| crystal | space group | system | theory | remark | ionization potential (IP) [eV] |
|---|---|---|---|---|---|
| Ba2CdP2 | Cmc21 | (100) surface, 8.9 Å film | optPBE-vdW | - | 3.51 |
| NaAlPo$_2$ | I4/mcm | (101)-oriented surface, slab thickness = 10.7 Å | hybrid DFT (HSE06) | - | 5.15 |
| AuAsO$_4$ | I-4 | (100)-oriented surface, slab thickness = 12.1 Å | DFT (r2SCAN) | - | 8.24 |
| ordered Mg$_{0.4}$Zn$_{0.6}$S$_{0.8}$Te$_{0.2}$ | R3m | (11-20)-oriented surface, slab thickness = 5.9 Å | DFT (PBEsol) | - | 5.79 |
| K2NaScF6 | - | (100) film, about 12 Å thick | DFT (PBEsol) | - | 6.80 |
| InSe | - | sheet | DFT (LDA) | - | 6.15 |
| rubidium calcium trichloride | P4/mbm | (100)-oriented surface, slab thickness = 11.0 Å | DFT (r2SCAN) | - | 7.38 |
| cesium rhodium oxide Cs$_4$RhO$_4$ | C2/m | (010)-oriented surface, slab thickness = 13.2 Å | HISS | - | 5.01 |
| ordered Sn$_{0.5}$Ge$_{0.5}$Sb$_2$Te$_4$ | Pm | 2D sheet, 1 layer thick | DFT (LDA) | doubtful | 5.36 |
| sodium metagallate | - | (010)-cut slab, ~7 Å thick, outermost Na replaced by Ag | DFT (r2SCAN) | - | 5.95 |
| RbBeCl3 | Cmc21 | (010) surface, 13.7 Å film | MS2 | - | 6.97 |
| Ba4SbTe2Br | I4/mmm | (100) surface, 3.4 Å film | HISS | - | 3.44 |
| tin platinum sulfide Sn$_2$PtS$_6$ | R-3 | 2D sheet, number of layers: 2 | rev-vdW-DF2 | - | 6.68 |
| ordered In$_{0.5}$Ga$_{0.5}$P$_{0.75}$As$_{0.25}$ | - | (11-20)-cut slab, thickness: approx. 10 Å, indexing: ordered cell, substitution: Sb for outermost As | hybrid DFT (HSE06) | - | 5.40 |
| W2Mo3S10 | Cm | sheet, 1 layer | vdW-DF-cx | - | 5.99 |
| o-LuFeO$_3$ | - | (100)-oriented surface, slab thickness = 5.5 Å | HSE12s | - | 6.48 |
| BaLaNO | Pca2$_1$ | (010)-oriented surface, slab thickness = 8.6 Å | DFT (r2SCAN) | - | 1.63 |
| barium iron selenide BaFe$_2$Se$_4$ | I4/m | (101)-oriented surface, slab thickness = 8.6 Å | TASK | not the ground state; doubtful | 4.84 |
| CaCuBi intermetallic | Pnma | (010)-oriented surface, slab thickness = 4.6 Å | DFT (r2SCAN) | - | 3.30 |
| ordered Ga$_{0.25}$Al$_{0.75}$As$_{0.25}$Sb$_{0.75}$ | P3m1 | (11-20)-oriented surface, slab thickness = 10.7 Å | sX-LDA | - | 5.42 |
| magnesium zirconium nitride MgZrN$_2$ | - | (001)-cut slab, ~11 Å slab cut parallel to the {11-20} planes of the hexagonal parent structure | SCAN+rVV10 | - | 3.80 |
| LaYO$_2$Te | I4mm | (100)-oriented surface, slab thickness = 8.0 Å | TASK | - | 2.48 |
| YAgS2 | P-421m | (001) surface, 16.3 Å film | DFT (PBEsol) | - | 5.34 |
| potassium sodium zinc oxide KNaZnO$_2$ | C2/c | (110)-oriented surface, slab thickness = 9.7 Å | r²SCAN+D4 | - | 3.11 |